Calculated properties

Task: estimate the r2SCAN result for intermetallic MoCu₂Ag in P4/mmm.
Answer: in-plane ρλ product 7.666 10⁻¹⁶ Ω m² and ρλ figure of merit for c-axis transport 18.99 10⁻¹⁶ Ω m²

Task: estimate the r2SCAN+D3(BJ) result for fcc iridium (-0.8% (111) biaxial strain).
Answer: in-plane ρλ product 3.709 10⁻¹⁶ Ω m², ρλ figure of merit for c-axis transport 3.625 10⁻¹⁶ Ω m², energy relative to the unstrained structure 4.895 meV per atom and mean in-plane stress (negative in compression) -7.111 GPa

Task: estimate the PBEsol result for LaPt₂As₂ (lanthanum platinum arsenide) in I4/mmm.
Answer: in-plane ρλ product 10.27 10⁻¹⁶ Ω m², ρλ figure of merit for c-axis transport 21.05 10⁻¹⁶ Ω m², isotropic Poisson ratio (VRH) 0.385, v_L (polycrystal) 4.003 km s⁻¹, shear sound speed (polycrystalline) 1.732 km s⁻¹ and Θ_D (elastic) 215.6 K

Q: What does r2SCAN give for intermetallic TaNiTi₂ in P4/mmm?
A: The in-plane ρλ product is 13.41 10⁻¹⁶ Ω m² and the ρλ figure of merit for c-axis transport is 16.37 10⁻¹⁶ Ω m².

Task: estimate the PBEsol result for CaZn2Al in R-3m (on the lattice of CaCu2Al).
Answer: in-plane ρλ product 9.730 10⁻¹⁶ Ω m² and ρλ figure of merit for c-axis transport 14.46 10⁻¹⁶ Ω m²

Task: estimate the r2SCAN result for intermetallic ZrTiMo in P3m1.
Answer: in-plane ρλ product 26.37 10⁻¹⁶ Ω m² and ρλ figure of merit for c-axis transport 6.437 10⁻¹⁶ Ω m²

Q: What does r2SCAN give for SrPd2Zn in R-3m?
A: The in-plane ρλ product is 13.94 10⁻¹⁶ Ω m² and the ρλ figure of merit for c-axis transport is 28.34 10⁻¹⁶ Ω m².

Task: estimate the GAM result for CaPdAuAg in I-4m2.
Answer: in-plane ρλ product 15.86 10⁻¹⁶ Ω m² and ρλ figure of merit for c-axis transport 12.02 10⁻¹⁶ Ω m²

Task: estimate the PBEsol result for intermetallic InSn in I4₁/amd.
Answer: in-plane ρλ product 8.046 10⁻¹⁶ Ω m² and ρλ figure of merit for c-axis transport 6.832 10⁻¹⁶ Ω m²

Q: What does r2SCAN give for intermetallic NbRhCo₂ in P4/mmm?
A: The in-plane ρλ product is 10.45 10⁻¹⁶ Ω m² and the ρλ figure of merit for c-axis transport is 9.563 10⁻¹⁶ Ω m².

Q: What does PBEsol give for intermetallic ScZrCuZn in P4mm (in the ScZrAuZn lattice)?
A: The in-plane ρλ product is 14.70 10⁻¹⁶ Ω m² and the ρλ figure of merit for c-axis transport is 9.317 10⁻¹⁶ Ω m².

Task: estimate the PBEsol result for MgYPt2Si2 in P-3m1.
Answer: in-plane ρλ product 10.12 10⁻¹⁶ Ω m², ρλ figure of merit for c-axis transport 19.25 10⁻¹⁶ Ω m², isotropic Poisson ratio (VRH) 0.316, v_L (polycrystal) 4.796 km s⁻¹, shear sound speed (polycrystalline) 2.486 km s⁻¹ and Θ_D (elastic) 321.5 K